HSE06 on r2SCAN geometries predicts that an O atom (bonded to 2 In, 1 Ga and 1 Zn; 3.73 Å from the defect) at interstitial H (charge +1; as a hydroxyl; nearest metals Ga at 2.3 Å, Zn at 2.5 Å, Zn at 2.6 Å, Ga at 2.6 Å and Zn at 2.8 Å) in a-InGaZnO4 cooled at a rate of 270 × 10¹² K/s (remark: such values missed their lab check; a learned potential made the glass; includes a lasting rearrangement of the glass) has a ¹⁷O QCC (C_Q) of 3.06 MHz.